First-principles data

| Crystal | Space group | Case | Theory | Result |
|---|---|---|---|---|
| tetragonal perovskite TiBaO3 | - | -0.5% biaxial strain in the (001) plane | PBEsol+U | strain energy per atom 0.701 meV atom⁻¹; mean in-plane stress (negative in compression) -1.559 GPa |
| Ru2SrBaO6 | No. 44 | +1% biaxial strain in the (001) plane | AM05 | magnetization M 0.35 μB/atom |